Relaxed structures from a DFT study of interstitial O near the interface of amorphous SiO2 on amorphous InGaZnO4

They can include metastable forms and reference structures, such as a clean host or a free molecule. Learned potentials proposed many of the starting structures, and made any amorphous part.

A periodic cell (Ga20In20O151Si35Zn20), relaxed in r2SCAN:
246
Lattice="11 0 0 0 11 0 0 0 26.3236" pbc="T T T"
O 4.734 10.318 0.028
Si 9.278 10.06 0.097
O 7.583 9.953 0.16
O 9.716 0.538 0.411
O 6.7 1.9 0.469
O 1.49 7.504 0.523
Zn 0.387 5.806 0.602
Ga 6.262 0.152 0.737
Zn 8.816 2.134 0.668
O 4.578 3.728 0.688
O 2.102 2.522 0.752
O 2.094 10.452 0.828
In 5.333 5.793 0.913
O 9.472 6.031 1.009
O 6.569 7.464 1.174
O 9.947 9.035 1.19
In 8.563 7.58 1.918
Ga 0.887 8.724 1.922
Zn 2.947 3.9 2.015
In 1.885 1.017 2.215
O 9.013 3.253 2.218
O 1.028 4.758 2.205
O 6.043 10.767 2.497
O 4.288 5.434 2.702
Zn 4.61 9.372 2.727
O 2.699 8.464 2.839
Ga 10.666 3.628 2.881
O 10.942 7.479 3.094
O 0.72 10.252 3.145
O 5.99 2.857 3.182
O 0.419 2.022 3.32
O 3.505 10.938 3.333
O 3.117 2.547 3.458
Zn 7.847 2.508 3.526
O 8.14 8.554 3.698
Ga 5.553 4.534 3.785
Zn 3.655 7.007 3.763
O 7.022 5.645 3.925
Zn 0.789 5.922 3.928
Zn 7.396 10.3 3.881
In 5.029 1.213 4.012
O 8.551 0.83 4.247
Ga 2.237 9.851 4.157
O 5.129 8.224 4.28
O 10.358 4.54 4.521
In 10.638 0.619 4.666
In 9.951 8.191 4.795
O 2.415 6.139 4.944
Zn 6.825 7.41 4.902
Ga 2.563 2.219 5.192
O 6.154 10.898 5.288
O 1.751 0.57 5.397
In 8.399 4.956 5.401
O 4.779 4.597 5.454
O 7.306 3.156 5.574
O 2.657 9.02 5.709
O 10.581 9.848 5.769
O 4.268 1.901 5.921
O 8.601 6.972 5.875
Zn 5.033 9.32 5.979
O 0.2 7.015 6.099
O 10.12 1.874 6.313
O 1.879 3.572 6.289
Zn 10.881 3.666 6.339
Ga 3.172 4.994 6.29
In 7.939 1.247 6.371
Ga 1.902 7.536 6.516
Ga 5.649 3.516 6.732
O 6.231 7.95 6.943
O 9.468 4.782 7.297
In 2.016 10.497 7.254
O 3.042 6.409 7.439
Ga 10.02 6.636 7.509
O 8.189 10.508 7.472
O 6.154 1.841 7.612
O 6.626 4.919 7.637
Zn 10.06 9.833 7.647
O 4.261 10.15 7.579
Ga 4.53 0.97 7.663
O 4.026 3.918 7.895
Ga 7.537 8.835 7.886
O 2.769 1.272 8.201
O 1.587 8.627 8.177
Zn 10.381 1.668 8.345
O 9.235 8.131 8.296
O 8.511 2.229 8.45
Ga 2.417 3.043 8.442
Zn 5.699 6.61 8.361
O 0.34 0.008 8.458
Ga 7.988 4.039 8.596
O 0.581 3.254 8.74
O 0.388 6.165 8.767
Ga 6.849 1.477 9.409
In 2.317 6.966 9.393
O 4.382 7.637 9.48
Ga 10.805 4.681 9.647
O 6.868 9.101 9.597
O 5.064 0.72 9.685
In 4.791 9.617 9.745
Zn 4.866 4.112 9.83
O 6.65 3.314 9.914
O 8.974 4.905 9.924
Zn 0.963 9.653 9.972
O 3.162 3.044 10.233
O 6.323 6.122 10.39
O 3.518 5.565 10.56
O 2.876 10.128 10.733
O 7.712 0.711 10.846
O 10.352 10.335 10.838
In 8.401 9.637 10.881
In 3.183 1.135 10.96
O 1.433 8.013 11.075
Ga 7.961 5.869 11.199
O 0.584 4.981 11.3
Ga 4.821 6.745 11.289
O 9.811 2.531 11.386
Zn 2.406 4.275 11.518
O 9.001 7.326 11.625
Ga 10.617 0.91 11.792
In 7.782 2.687 11.791
O 1.313 1.613 11.944
O 4.81 8.518 12.019
O 5.758 2.519 12.333
In 0.183 6.916 12.314
Zn 10.623 3.837 12.582
O 7.645 4.668 12.564
In 2.743 8.944 12.714
O 7.623 9.503 12.811
O 3.65 1.123 13.041
O 4.639 5.728 13.021
O 9.966 0.083 13.378
O 2.516 4.178 13.446
O 2.252 6.873 13.369
Si 5.155 1.554 13.521
Zn 8.563 7.918 13.515
Ga 5.81 9.211 13.506
O 10.255 5.511 13.579
O 10.458 8.41 13.648
O 5.976 0.15 13.651
Zn 7.951 0.247 13.687
O 1.412 10.186 13.736
In 6.017 4.242 13.892
Si 3.194 5.634 13.852
In 1.945 2.03 13.972
O 8.267 2.147 13.995
O 10.911 2.703 14.121
Si 10.872 9.908 14.104
O 6.707 7.758 14.366
O 4.131 9.215 14.49
O 5.146 2.555 14.764
Si 9.522 2.576 14.961
Si 9.843 5.488 15.142
O 3.584 5.652 15.421
O 8.741 6.679 15.389
O 9.192 4.063 15.535
O 6.45 5.319 15.532
Si 7.089 6.757 15.603
O 10.379 10.032 15.66
O 2.107 1.987 15.958
O 0.181 5.764 15.999
Si 4.095 9.684 16.06
O 9.754 1.554 16.189
O 5.397 10.616 16.267
O 7.91 10.781 16.44
O 2.764 10.483 16.481
Si 9.517 0.01 16.61
Si 3.755 5.134 16.949
O 4.478 3.719 17.044
O 6.753 7.471 17.013
Si 2.483 0.967 17.117
O 4.285 8.448 17.073
Si 6.535 0.186 17.239
O 6.343 1.78 17.432
O 2.253 5.046 17.545
Si 0.728 5.534 17.491
Si 5.36 7.518 17.844
O 4.627 6.096 17.913
O 3.8 1.393 17.976
Si 4.975 2.503 17.951
O 9.934 10.726 18.134
O 1.293 0.875 18.214
O 10.836 4.399 18.21
O 0.578 6.954 18.259
O 6.485 10.516 18.715
Si 10.924 0.663 19.012
O 10.096 2.041 19.215
O 5.774 8.07 19.316
O 5.276 3.039 19.456
Si 10.374 3.586 19.509
O 2.598 8.132 19.558
Si 1.186 7.345 19.69
Si 5.871 9.597 19.887
O 9.044 4.462 19.98
O 4.34 9.963 20.303
O 0.218 10.979 20.436
O 2.996 3.766 20.545
O 1.482 5.999 20.52
O 0.169 8.322 20.487
O 0.452 3.613 20.704
Si 4.603 3.765 20.712
O 5.035 5.326 20.843
Si 3.309 8.842 20.837
O 8.314 3.643 20.94
Si 1.698 4.525 21.116
O 6.712 9.75 21.25
Si 0.563 9.673 21.307
O 4.017 7.685 21.74
O 2.143 9.587 21.679
O 4.981 2.994 22.082
Si 4.912 6.379 22.059
O 6.418 6.84 22.388
Si 8.609 3.841 22.543
O 1.806 4.701 22.716
O 10.751 9.75 22.682
Si 6.686 10.294 22.791
O 5.935 0.724 22.912
O 8.811 7.988 22.869
O 7.441 2.901 23.098
O 10.068 3.407 23.064
O 8.449 5.361 23.149
O 8.258 10.56 23.142
Si 5.942 2.307 23.169
O 4.27 5.565 23.335
Si 7.747 6.85 23.263
Si 9.371 9.425 23.416
O 6.033 9.242 23.803
Si 2.814 5.088 23.908
Si 10.54 3.457 24.629
O 5.429 2.659 24.668
O 2.268 6.404 24.694
O 0.703 2.359 24.833
O 2.885 3.761 24.851
O 7.468 6.923 24.868
O 9.674 9.385 24.997
O 2.944 0.949 25.139
O 2.788 9.112 25.081
O 10.875 4.957 25.186
O 9.137 3.189 25.433
Si 2.202 2.393 25.46
In 8.621 5.259 25.661
Si 2.682 7.6 25.705
In 6.101 8.454 25.662
Si 3.121 10.499 25.899
Si 5.828 3.156 26.154
O 6.738 4.526 26.194
O 4.23 7.274 26.188

A periodic cell (Ga20In20O151Si35Zn20, charge +1, net moment 1 μB), relaxed in r2SCAN:
246
Lattice="11 0 0 0 11 0 0 0 26.3236" pbc="T T T"
Si 9.276 10.052 0.101
O 4.697 10.262 0.106
O 7.578 9.93 0.162
O 9.697 0.522 0.476
O 6.665 1.872 0.465
O 1.493 7.458 0.537
Zn 0.38 5.777 0.617
Ga 6.251 0.121 0.746
Zn 8.776 2.111 0.71
O 4.564 3.713 0.675
O 2.101 2.473 0.786
O 2.038 10.387 0.846
In 5.335 5.776 0.922
O 9.467 6.01 1.029
O 6.552 7.464 1.199
O 9.954 9.009 1.176
In 8.557 7.574 1.913
Ga 0.895 8.728 1.899
Zn 2.962 3.869 2.011
In 1.869 0.979 2.236
O 1.043 4.73 2.22
O 9.036 3.229 2.255
O 6.051 10.767 2.518
O 4.3 5.415 2.714
Zn 4.613 9.362 2.702
O 2.71 8.449 2.842
Ga 10.689 3.604 2.908
O 10.963 7.478 3.096
O 6.016 2.85 3.208
O 0.72 10.24 3.175
O 3.499 10.925 3.339
O 0.463 2.022 3.398
O 3.154 2.539 3.473
Zn 7.862 2.479 3.545
O 8.155 8.549 3.706
Ga 5.569 4.529 3.792
Zn 3.678 6.998 3.758
O 7.038 5.641 3.932
Zn 0.814 5.919 3.903
Zn 7.397 10.292 3.897
In 5.024 1.208 4.006
Ga 2.247 9.816 4.159
O 8.562 0.814 4.277
O 5.142 8.229 4.279
O 10.384 4.535 4.544
In 10.646 0.605 4.711
In 9.969 8.18 4.793
O 2.424 6.146 4.949
Zn 6.837 7.41 4.892
Ga 2.565 2.22 5.188
O 6.156 10.915 5.313
O 1.766 0.577 5.438
In 8.428 4.954 5.379
O 4.8 4.612 5.465
O 7.311 3.165 5.625
O 2.696 9.018 5.724
O 10.632 9.817 5.785
O 4.28 1.91 5.942
O 8.612 6.968 5.896
Zn 5.026 9.323 5.975
O 0.204 7.004 6.118
O 10.088 1.879 6.345
O 1.891 3.565 6.313
Ga 3.185 4.999 6.285
In 7.909 1.236 6.386
Zn 10.884 3.662 6.358
Ga 1.91 7.531 6.503
Ga 5.661 3.517 6.737
O 6.238 7.964 6.94
O 9.44 4.77 7.315
In 2.054 10.498 7.264
O 3.055 6.412 7.441
O 8.247 10.499 7.442
Ga 10.012 6.631 7.519
O 4.289 10.175 7.604
Ga 4.558 0.991 7.651
O 6.169 1.862 7.688
O 6.588 4.899 7.721
Zn 10.105 9.808 7.656
O 4.022 3.917 7.884
Ga 7.551 8.855 7.862
O 1.583 8.628 8.174
O 2.814 1.268 8.291
Zn 10.372 1.655 8.338
Zn 5.692 6.644 8.338
O 9.228 8.126 8.334
O 0.375 0.022 8.449
Ga 2.406 3.056 8.41
O 8.503 2.215 8.564
Ga 8.004 4.041 8.598
O 0.572 3.246 8.727
O 0.373 6.152 8.784
In 2.308 6.963 9.379
Ga 6.867 1.497 9.537
O 4.371 7.688 9.466
O 6.879 9.202 9.564
Ga 10.817 4.656 9.678
O 5.112 0.735 9.789
Zn 4.864 4.15 9.752
In 4.802 9.651 9.762
Zn 0.966 9.646 9.943
O 6.632 3.336 10.022
O 8.976 4.9 9.952
O 3.152 3.086 10.219
O 6.366 6.248 10.346
O 3.576 5.593 10.515
O 2.862 10.133 10.735
O 10.306 10.332 10.732
In 3.124 1.152 10.831
In 8.434 9.506 10.86
O 7.759 0.812 11.068
Ga 7.988 5.971 11.138
O 1.446 8.032 11.071
Ga 4.838 6.821 11.23
O 0.662 5.007 11.283
O 9.916 2.645 11.361
Zn 2.513 4.317 11.537
Ga 10.536 0.926 11.64
O 9.038 7.401 11.596
In 7.909 2.895 11.8
O 1.276 1.497 11.877
O 4.819 8.579 12.014
In 0.229 6.914 12.306
O 5.79 2.672 12.496
Zn 10.923 3.804 12.643
O 7.636 4.838 12.554
In 2.749 9 12.694
O 7.59 9.479 12.774
O 3.651 1.139 12.952
O 4.638 5.855 12.971
O 9.956 0.106 13.268
Zn 7.929 0.355 13.299
O 2.495 4.319 13.429
O 2.257 7.003 13.418
Si 5.117 1.526 13.486
O 10.292 5.499 13.527
Zn 8.576 7.948 13.53
Ga 5.806 9.218 13.528
O 5.973 0.182 13.648
O 10.487 8.447 13.594
In 6.021 4.476 13.836
Si 3.194 5.731 13.831
O 1.384 10.283 13.795
In 1.771 1.507 13.945
O 8.29 2.208 13.906
Si 10.807 9.95 14.068
O 10.956 2.627 14.157
O 6.699 7.784 14.41
O 4.104 9.274 14.496
O 5.182 2.666 14.661
Si 9.517 2.579 14.932
Si 9.883 5.506 15.09
O 8.778 6.709 15.317
O 3.727 5.702 15.364
O 9.238 4.085 15.487
O 6.518 5.335 15.563
Si 7.141 6.789 15.631
O 10.28 10.063 15.598
O 2.32 1.855 15.826
O 0.214 5.838 15.934
Si 4.08 9.66 16.098
O 9.645 1.555 16.168
O 5.34 10.653 16.282
O 7.856 10.727 16.543
Si 9.447 0.011 16.613
O 2.737 10.393 16.614
Si 3.849 5.141 16.882
O 4.498 3.676 16.95
O 4.356 8.388 17.042
Si 2.487 0.94 17.125
O 6.844 7.47 17.06
Si 6.484 0.174 17.287
O 6.313 1.777 17.434
O 2.335 5.115 17.431
Si 0.802 5.552 17.402
O 4.739 6.039 17.889
Si 5.426 7.489 17.861
O 3.769 1.405 18.013
Si 4.952 2.505 17.957
O 0.108 4.182 18.021
O 1.213 1.026 18.115
O 9.966 10.718 18.101
O 0.544 6.888 18.259
O 9.857 4.554 18.718
O 6.37 10.529 18.764
Si 10.919 0.674 18.999
O 5.777 8.048 19.338
O 9.979 1.942 19.363
O 5.243 3.086 19.437
O 2.556 8.028 19.598
Si 1.113 7.291 19.708
Si 10.026 3.438 19.932
Si 5.806 9.571 19.931
O 4.266 9.884 20.336
O 0.357 10.938 20.355
O 2.933 3.79 20.475
O 0.098 8.305 20.454
O 1.337 5.958 20.57
Si 4.53 3.758 20.708
O 0.391 3.552 20.763
O 8.783 3.836 20.893
O 5.018 5.294 20.883
Si 3.258 8.746 20.881
Si 1.631 4.484 21.122
Si 0.537 9.639 21.282
O 6.652 9.738 21.284
O 2.087 9.464 21.733
O 3.994 7.618 21.79
O 4.856 2.935 22.061
Si 4.906 6.328 22.115
O 6.41 6.804 22.43
Si 8.65 3.834 22.496
O 10.666 9.798 22.611
O 1.823 4.641 22.717
Si 6.628 10.29 22.823
O 5.901 0.732 22.928
O 7.373 2.952 22.879
O 8.793 7.98 22.894
Si 5.907 2.324 23.118
O 10.038 3.313 23.128
O 8.464 5.333 23.169
O 8.197 10.549 23.178
Si 7.754 6.817 23.287
O 4.276 5.501 23.387
Si 9.337 9.435 23.414
O 5.96 9.247 23.836
Si 2.806 5.021 23.927
O 5.477 2.714 24.634
Si 10.5 3.375 24.685
O 2.253 6.338 24.712
O 0.664 2.28 24.903
O 2.854 3.689 24.864
O 7.474 6.899 24.893
O 9.692 9.422 24.986
O 2.775 9.061 25.098
O 2.933 0.892 25.181
O 10.852 4.878 25.231
Si 2.177 2.332 25.492
O 9.077 3.137 25.46
In 8.623 5.226 25.678
Si 2.675 7.543 25.71
In 6.092 8.423 25.671
Si 3.093 10.438 25.932
Si 5.824 3.149 26.149
O 6.748 4.508 26.249
O 4.228 7.229 26.183

A periodic cell (Ga20In20O151Si35Zn20), relaxed in r2SCAN:
246
Lattice="11 0 0 0 11 0 0 0 26.3236" pbc="T T T"
O 6.9 4.527 0.024
Si 9.323 10.047 0.12
O 7.63 9.947 0.164
O 9.777 0.524 0.42
O 6.743 1.877 0.436
O 4.647 3.735 0.534
O 1.53 7.479 0.499
Zn 8.867 2.127 0.608
Zn 0.436 5.779 0.615
Ga 6.299 0.139 0.732
O 2.186 2.514 0.721
O 2.163 10.455 0.804
In 5.386 5.788 0.894
O 9.521 6.05 0.964
O 6.571 7.494 1.17
O 9.978 9.024 1.222
In 8.564 7.563 1.888
Ga 0.904 8.68 1.925
Zn 2.992 3.879 1.983
In 1.912 1 2.192
O 9.045 3.227 2.177
O 1.054 4.726 2.21
O 6.051 10.756 2.487
O 4.299 5.389 2.66
Zn 4.63 9.349 2.725
O 2.717 8.438 2.827
Ga 10.686 3.599 2.871
O 10.968 7.444 3.096
O 0.743 10.23 3.122
O 5.993 2.832 3.159
O 0.44 1.994 3.306
O 3.52 10.914 3.335
O 3.13 2.528 3.443
Zn 7.852 2.478 3.461
Zn 3.663 6.971 3.742
O 8.144 8.532 3.678
Ga 5.553 4.505 3.777
O 7.015 5.622 3.907
Zn 0.794 5.884 3.937
Zn 7.403 10.279 3.872
In 5.032 1.197 4.015
Ga 2.248 9.829 4.145
O 8.549 0.823 4.226
O 5.13 8.197 4.282
O 10.355 4.504 4.511
In 10.636 0.602 4.652
In 9.95 8.163 4.776
O 2.423 6.125 4.939
Zn 6.826 7.392 4.893
Ga 2.552 2.208 5.176
O 6.16 10.879 5.283
O 1.741 0.559 5.391
O 4.762 4.576 5.44
In 8.393 4.925 5.377
O 7.278 3.141 5.572
O 2.651 9.006 5.704
O 10.561 9.829 5.748
O 4.252 1.886 5.918
O 8.589 6.944 5.851
Zn 5.024 9.308 5.984
O 0.189 6.986 6.088
O 10.096 1.85 6.309
O 1.86 3.559 6.28
Zn 10.86 3.643 6.35
Ga 3.161 4.981 6.294
In 7.914 1.232 6.359
Ga 1.889 7.523 6.508
Ga 5.633 3.507 6.73
O 6.213 7.945 6.959
In 1.994 10.487 7.248
O 9.436 4.765 7.288
O 3.024 6.399 7.445
Ga 9.99 6.619 7.492
O 8.169 10.503 7.478
O 6.128 1.831 7.615
O 6.581 4.916 7.647
Zn 10.036 9.812 7.626
O 4.235 10.152 7.578
Ga 4.495 0.974 7.672
O 3.995 3.908 7.893
Ga 7.51 8.837 7.91
O 2.729 1.272 8.204
O 1.545 8.618 8.155
Zn 10.341 1.652 8.345
O 9.207 8.115 8.278
Ga 2.374 3.046 8.436
Zn 5.636 6.615 8.362
O 8.477 2.23 8.461
O 0.307 10.993 8.451
Ga 7.947 4.039 8.597
O 0.534 3.252 8.743
O 0.351 6.149 8.759
Ga 6.809 1.484 9.415
In 2.257 6.979 9.393
O 4.325 7.652 9.49
O 6.831 9.111 9.617
O 5.016 0.73 9.692
Ga 10.75 4.68 9.655
Zn 4.818 4.129 9.833
In 4.744 9.629 9.754
O 6.604 3.317 9.923
O 8.916 4.937 9.916
Zn 0.893 9.676 9.974
O 3.105 3.064 10.234
O 6.236 6.112 10.408
O 3.445 5.582 10.573
O 2.81 10.143 10.726
O 10.282 10.375 10.841
O 7.644 0.729 10.875
In 8.335 9.665 10.933
In 3.105 1.151 10.953
O 1.346 8.033 11.069
Ga 7.888 5.878 11.198
O 0.501 5.006 11.318
Ga 4.74 6.762 11.306
O 9.738 2.573 11.404
Zn 2.328 4.29 11.519
O 8.911 7.339 11.654
Ga 10.541 0.948 11.805
In 7.709 2.702 11.813
O 1.241 1.646 11.947
O 4.732 8.541 12.027
In 0.097 6.947 12.329
O 5.68 2.548 12.355
Zn 10.537 3.885 12.612
O 7.575 4.689 12.577
In 2.656 8.971 12.705
O 7.54 9.521 12.859
O 3.565 1.135 13.035
O 4.533 5.758 13.06
O 9.875 0.113 13.383
O 2.151 6.905 13.375
Si 5.059 1.576 13.532
O 2.417 4.205 13.451
Ga 5.712 9.244 13.524
O 10.206 5.552 13.646
Zn 8.456 7.92 13.55
O 5.895 0.184 13.674
Zn 7.871 0.273 13.743
O 10.358 8.441 13.653
O 1.322 10.213 13.717
In 5.911 4.254 13.877
Si 3.08 5.662 13.878
In 1.871 2.063 13.982
O 8.184 2.186 14.025
O 10.831 2.732 14.128
Si 10.787 9.935 14.101
O 6.55 7.77 14.381
O 4.018 9.274 14.487
O 5.006 2.584 14.769
Si 9.45 2.614 14.98
Si 9.729 5.546 15.19
O 8.577 6.705 15.372
O 6.326 5.303 15.532
O 3.397 5.682 15.467
O 9.137 4.096 15.583
Si 6.922 6.757 15.605
O 10.329 10.064 15.665
O 2.024 2.044 15.973
O 10.978 5.935 16.128
Si 3.986 9.725 16.062
O 9.699 1.582 16.191
O 5.337 10.585 16.28
O 7.862 10.806 16.429
O 2.68 10.557 16.499
Si 9.473 0.046 16.616
Si 3.52 5.147 16.997
O 6.561 7.425 17.03
Si 2.398 1.038 17.144
O 4.333 3.778 17.085
O 4.125 8.475 17.06
Si 6.477 0.211 17.214
O 6.254 1.808 17.321
O 1.991 4.958 17.542
Si 0.569 5.732 17.604
Si 4.92 2.539 17.909
Si 5.17 7.543 17.862
O 3.732 1.442 17.994
O 4.348 6.159 17.971
O 9.89 10.742 18.135
O 1.196 0.974 18.244
O 0.801 7.192 18.276
O 10.45 4.99 18.528
O 6.459 10.59 18.714
O 9.738 2.563 18.933
Si 10.961 0.458 19.115
O 5.668 8.151 19.294
O 5.378 3.055 19.385
Si 10.208 3.934 19.718
Si 1.444 7.342 19.741
O 2.739 8.302 19.665
Si 5.915 9.652 19.904
O 10.089 1.573 19.982
O 1.915 5.911 20.285
O 0.449 10.525 20.307
O 3.092 3.567 20.523
O 4.456 10.069 20.505
O 0.556 3.701 20.551
Si 4.689 3.717 20.669
O 9.077 4.371 20.809
O 5.032 5.302 20.816
O 0.42 7.992 20.822
Si 1.868 4.481 21.006
Si 3.458 8.902 20.995
O 6.868 9.752 21.204
Si 0.735 9.457 21.46
O 4.162 7.68 21.799
O 2.29 9.535 21.915
O 5.102 2.967 22.028
Si 5.007 6.334 22.058
O 6.542 6.744 22.33
Si 8.876 3.986 22.366
O 7.65 2.971 22.572
O 1.93 4.753 22.601
O 10.854 9.718 22.757
Si 6.825 10.306 22.752
O 6.153 0.773 22.889
O 8.889 7.968 22.892
Si 6.211 2.372 23.018
O 10.242 3.435 23.018
O 8.389 10.548 23.138
O 8.559 5.356 23.248
O 4.377 5.536 23.346
Si 7.816 6.838 23.281
Si 9.458 9.393 23.455
O 6.136 9.253 23.747
Si 2.893 5.066 23.854
O 5.843 2.845 24.527
Si 10.605 3.4 24.607
O 2.937 3.703 24.747
O 2.328 6.366 24.663
O 0.754 2.292 24.837
O 7.474 6.916 24.869
O 9.726 9.341 25.038
O 3.037 0.933 25.11
O 2.83 9.088 25.063
O 10.948 4.875 25.226
O 9.155 3.127 25.323
Si 2.269 2.364 25.426
In 8.709 5.233 25.615
In 6.129 8.465 25.626
Si 2.724 7.571 25.679
Si 3.179 10.479 25.872
Si 5.975 3.19 26.102
O 4.273 7.256 26.158
O 4.797 10.286 26.307

A periodic cell (Ga20In20O151Si35Zn20, charge -1, net moment 1 μB), relaxed in r2SCAN:
246
Lattice="11 0 0 0 11 0 0 0 26.3236" pbc="T T T"
O 4.763 10.317 0.038
Si 9.323 10.089 0.101
O 7.631 9.986 0.162
O 9.771 0.563 0.426
O 6.727 1.909 0.385
O 1.548 7.496 0.51
Zn 8.841 2.158 0.611
O 4.644 3.763 0.565
Zn 0.461 5.793 0.581
Ga 6.288 0.174 0.718
O 2.166 2.526 0.721
O 2.116 10.459 0.801
In 5.411 5.812 0.932
O 9.558 6.033 0.989
O 6.659 7.48 1.147
O 10.001 9.048 1.175
In 8.646 7.57 1.921
Ga 0.916 8.727 1.907
Zn 3.005 3.898 1.975
In 1.906 1.022 2.194
O 9.046 3.25 2.181
O 1.07 4.75 2.192
O 6.068 10.798 2.482
O 4.305 5.418 2.678
Zn 4.634 9.386 2.698
O 2.708 8.467 2.827
Ga 10.692 3.63 2.86
O 10.953 7.487 3.087
O 0.739 10.261 3.132
O 6.009 2.862 3.157
O 0.45 2.03 3.315
O 3.523 10.939 3.319
O 3.145 2.55 3.436
Zn 7.866 2.503 3.481
Zn 3.669 7.006 3.74
O 8.166 8.557 3.69
Ga 5.565 4.529 3.784
O 7.027 5.649 3.911
Zn 0.806 5.922 3.905
Zn 7.412 10.301 3.861
In 5.045 1.22 4.001
Ga 2.255 9.855 4.146
O 8.565 0.838 4.229
O 5.14 8.231 4.253
O 10.372 4.542 4.501
In 10.649 0.622 4.653
In 9.966 8.194 4.802
O 2.426 6.151 4.934
Zn 6.837 7.417 4.883
Ga 2.567 2.228 5.168
O 6.17 10.9 5.277
O 1.761 0.576 5.386
O 4.777 4.598 5.449
In 8.409 4.951 5.38
O 7.295 3.16 5.575
O 2.66 9.022 5.702
O 10.596 9.855 5.776
O 4.268 1.905 5.913
O 8.605 6.969 5.875
Zn 5.036 9.326 5.963
O 0.204 7.009 6.105
O 10.118 1.871 6.308
O 1.876 3.574 6.276
Zn 10.877 3.666 6.325
Ga 3.167 4.995 6.282
In 7.928 1.241 6.353
Ga 1.907 7.538 6.511
Ga 5.645 3.515 6.73
O 6.216 7.945 6.934
In 1.996 10.5 7.244
O 9.458 4.776 7.295
O 3.036 6.404 7.442
Ga 10.005 6.634 7.504
O 8.17 10.508 7.479
O 6.144 1.834 7.61
Zn 10.04 9.838 7.647
O 4.252 10.153 7.568
Ga 4.514 0.974 7.657
O 6.601 4.918 7.658
O 4.016 3.916 7.901
Ga 7.521 8.827 7.882
O 2.753 1.274 8.202
O 1.584 8.628 8.175
Zn 10.372 1.671 8.336
Zn 5.652 6.604 8.344
O 9.222 8.131 8.3
Ga 2.405 3.048 8.445
O 0.327 0.006 8.466
O 8.5 2.224 8.452
Ga 7.974 4.033 8.594
O 0.568 3.256 8.751
O 0.365 6.165 8.779
Ga 6.837 1.464 9.401
In 2.288 6.967 9.397
O 4.359 7.627 9.487
O 6.841 9.078 9.595
O 5.044 0.716 9.685
Ga 10.78 4.681 9.656
In 4.763 9.613 9.724
Zn 4.853 4.116 9.833
O 6.635 3.297 9.922
O 8.945 4.903 9.931
Zn 0.936 9.652 9.97
O 3.141 3.047 10.245
O 6.272 6.085 10.429
O 3.473 5.568 10.584
O 2.85 10.12 10.734
O 10.32 10.323 10.849
O 7.682 0.693 10.853
In 8.37 9.618 10.881
In 3.154 1.13 10.954
O 1.387 8.011 11.086
Ga 7.922 5.845 11.214
O 0.534 4.976 11.324
Ga 4.775 6.736 11.31
O 9.772 2.523 11.41
Zn 2.364 4.271 11.528
O 8.964 7.296 11.659
Ga 10.578 0.899 11.802
In 7.739 2.668 11.796
O 1.277 1.6 11.948
O 4.764 8.499 12.034
O 5.711 2.513 12.343
In 0.138 6.912 12.339
Zn 10.566 3.843 12.606
O 7.615 4.647 12.588
In 2.696 8.939 12.711
O 7.578 9.473 12.811
O 3.605 1.11 13.043
O 4.568 5.724 13.079
O 9.929 0.067 13.394
O 2.184 6.871 13.386
Si 5.109 1.536 13.525
O 2.453 4.172 13.46
Zn 8.511 7.897 13.543
Ga 5.761 9.199 13.511
O 5.933 0.134 13.639
O 10.235 5.506 13.643
Zn 7.913 0.215 13.672
O 10.404 8.399 13.685
O 1.37 10.17 13.751
In 5.956 4.222 13.887
Si 3.113 5.63 13.892
In 1.897 2.026 13.972
O 8.214 2.106 13.995
O 10.856 2.694 14.136
Si 10.832 9.896 14.13
O 6.649 7.765 14.404
O 4.085 9.211 14.495
O 5.1 2.53 14.774
Si 9.461 2.55 14.962
Si 9.756 5.456 15.185
O 8.652 6.65 15.414
O 9.085 4.029 15.528
O 6.352 5.303 15.53
O 3.407 5.663 15.484
Si 6.999 6.734 15.623
O 10.361 10.034 15.692
O 2.096 2.014 15.954
O 0.034 5.692 16.13
Si 4.064 9.69 16.06
O 9.716 1.551 16.202
O 5.385 10.597 16.257
O 2.749 10.516 16.474
O 7.894 10.764 16.471
Si 9.498 0.012 16.645
O 4.383 3.741 17.032
Si 3.584 5.121 17.006
Si 2.473 0.997 17.115
O 6.65 7.401 17.052
O 4.222 8.46 17.084
Si 6.508 0.188 17.237
O 6.311 1.788 17.381
O 2.086 4.951 17.63
Si 0.576 5.531 17.631
Si 4.96 2.535 17.914
Si 5.254 7.503 17.877
O 3.791 1.417 17.981
O 4.446 6.113 17.965
O 1.284 0.896 18.2
O 9.928 10.763 18.172
O 0.582 7.028 18.262
O 10.575 4.602 18.506
O 6.444 10.514 18.707
Si 10.926 0.717 19.029
O 10.132 2.106 19.211
O 5.713 8.082 19.329
O 5.335 3.131 19.375
O 2.604 8.126 19.599
Si 1.157 7.404 19.709
Si 10.338 3.595 19.752
Si 5.855 9.614 19.903
O 4.33 9.982 20.334
O 3.116 4.009 20.437
O 0.282 0.057 20.453
O 0.162 8.418 20.482
O 7.539 1.301 20.556
O 1.348 6.049 20.558
O 0.645 3.544 20.691
Si 4.703 3.848 20.653
O 9.099 4.093 20.695
O 5.254 5.363 20.859
Si 3.328 8.839 20.87
Si 1.775 4.594 21.09
Si 0.599 9.745 21.321
O 6.702 9.752 21.263
O 4.052 7.669 21.747
O 2.168 9.587 21.713
O 4.971 2.99 21.996
Si 5.019 6.41 22.067
Si 8.823 3.954 22.284
O 6.492 6.947 22.409
O 7.539 3.044 22.595
O 1.924 4.742 22.685
O 10.811 9.838 22.706
O 8.906 8.042 22.842
Si 6.735 10.361 22.785
O 6.031 0.808 22.969
Si 6.1 2.411 22.991
O 10.164 3.416 23.007
O 8.562 5.414 23.009
O 8.313 10.603 23.117
Si 7.862 6.88 23.219
O 4.38 5.571 23.329
Si 9.426 9.482 23.411
O 6.085 9.324 23.823
Si 2.926 5.077 23.893
O 5.741 2.906 24.505
Si 10.577 3.438 24.578
O 2.368 6.367 24.714
O 0.747 2.351 24.816
O 2.966 3.715 24.783
O 7.587 6.921 24.827
O 9.711 9.426 24.994
O 3.002 0.94 25.114
O 2.837 9.1 25.072
O 10.919 4.931 25.165
O 9.148 3.171 25.337
Si 2.255 2.382 25.427
In 8.71 5.268 25.634
In 6.194 8.459 25.641
Si 2.756 7.591 25.708
Si 3.163 10.493 25.888
Si 5.94 3.224 26.075
O 4.306 7.293 26.194
O 6.876 4.559 26.3
